First-principles data

Task: estimate the DFT-r2SCAN result for a (11-20)-oriented surface of Ba2SrSb2 (P-3m1, no. 164) (8.6 Å slab).
Answer: electron affinity χ 2.40 eV

Task: estimate the DFT-r2SCAN result for a (10-11)-oriented surface of Cu4Al (P-3m1, no. 164) (9.0 Å slab).
Answer: surface energy σ 1.45 J m-2

Task: estimate the DFT-PBEsol result for a (100)-oriented surface of TeSe5 (C2, no. 5) (21.1 Å slab).
Answer: mean nearest-neighbour (NN) spacing 2.460 Å, separation of the film's two opposite outermost atomic planes 19.58 Å and shortest nearest-neighbor distance 2.325 Å

Task: estimate the SG4 result for a (110)-oriented surface of Ag2BiSbSe4 (Imma, no. 74) (5.7 Å slab).
Answer: electron affinity χ 3.48 eV

Q: What does DFT-r2SCAN give for Sn substituting for Sb in half-Heusler MgPdSb (F-43m) (7.69% Sn)?
A: The density of states N(E) averaged over approximately EF ± 0.4 eV is 0.380 states/eV per atom.

Task: estimate the DFT-PBEsol result for a copper atom occupying a gold lattice site (Cu_Au) in AuAg2 (Fddd, no. 70) (substituted fraction x = 1/8).
Answer: energy of substitution 0.44 eV

Q: What does AM05 give for Sr2Rh5Zn5 (Pmmm, no. 47)?
A: The density of states N(E) averaged over approximately EF ± 0.4 eV is 0.632 states/eV per atom.

Task: estimate the DFT-r2SCAN result for Pb substituting for Ge in LaPd2GeSb (Cmme) (1 in 6).
Answer: energy of substitution 0.81 eV

Q: What does DFT-PBEsol give for a bismuth atom occupying a calcium lattice site (Bi_Ca) in CaCuSb (P63/mmc, no. 194) (substituted fraction x = 1/8)?
A: The energy of substitution is 3.03 eV.

Task: estimate the optB88-vdW result for a bismuth atom occupying a germanium lattice site (Bi_Ge) (site 2 of 3) in Ge2Si (C2221, no. 20) (substituted fraction x = 1/32) (remark: doubtful: it includes the strain energy of another functional's geometry).
Answer: energy of substitution 1.11 eV

Q: What does DFT-PBEsol give for a carbon atom occupying a phosphorus lattice site (C_P) in Ti2PBi (P63/mmc, no. 194) (substituted fraction x = 1/8)?
A: The energy of substitution is 1.36 eV.

Q: What does WC give for a (11-20)-oriented surface of ordered NaNbSe1.5S0.5 (P3m1, no. 156) (3.5 Å slab) (remark: doubtful: it includes the strain energy of another functional's geometry)?
A: The surface energy σ is 0.80 J m-2.

Task: estimate the mBEEF result for a (110)-oriented surface of AgCuAl3 (I4mm, no. 107) (4.0 Å slab) (remark: doubtful).
Answer: density of states N(E) averaged over approximately EF ± 0.2 eV 0.436 states/eV per atom

Q: What does DFT-PBEsol give for a hafnium atom occupying a calcium lattice site (Hf_Ca) in CaWO4 (C2/c, no. 15) (substituted fraction x = 1/4) (remark: doubtful: it relaxed to a cell whose proportions differ from the given one's by over 8%)?
A: The energy of substitution is 1.94 eV.

Task: estimate the r2SCAN+D3(BJ) result for the (101) surface of NaTlO2 (I41/amd) (8.5 Å film).
Answer: surface energy σ 0.80 J m-2

Q: What does DFT-HSE06 give for a (100)-oriented surface of La2Sb (P4/nmm, no. 129) (9.2 Å slab) (remark: doubtful: it includes the strain energy of another functional's geometry)?
A: The surface energy σ is 0.82 J m-2.